Computed values

With r²SCAN+rVV10, we obtain for Sr(OH)Cl (strontium hydroxychloride) (space group P63mc) a density of 3.23 g/cm³, an energy above competing phases of 35 meV/atom and a cohesive energy of 4.47 eV/atom. Calculations on HgNi4Sc (space group F-43m) with r2SCAN meta-GGA yield an energy of formation of -0.3 eV per atom.